zinc-blende gallium(III) phosphide, +1% equibiaxial strain in (110) | PET-OMAD-S (machine-learned potential) | energy relative to the unstrained cell: 2.092 meV/atom | mean in-plane stress, positive in tension: 1.635 GPa